First-principles data

compound  case  theory  remark  initial-state O 1s binding-energy shift (relative to its element's mean in the defect-free film) [eV]  initial-state O 1s binding-energy shift (relative to the same atom without the defect) [eV]
amorphous InGaZnO4 (cooled at 3 K/ps)  O atom (bonded to 2 In, 1 Ga and 1 Zn; 3.27 Å from the defect) at an O vacancy holding one H (charge +1; as H on metal; the missing O was bonded to 1 In, 1 Ga and 1 Zn; nearest metals In at 1.7 Å, Ga at 2.1 Å, Zn at 2.2 Å, Zn at 2.8 Å and Ga at 3.0 Å)  r²SCAN  not checked against measurements; a learned potential made the glass; without the cell's charged background, about 0.2 eV higher per unit of positive charge; with the core hole its sign may differ  0.11  -0.27